Simulation summary

Calculations on Rb3Au2I (P-3m1) with r²SCAN+rVV10 yield a mass density of 5.01 g/cm³, an energy relative to competing phases of 80 meV per atom and a cohesive energy per atom of 2.59 eV atom⁻¹.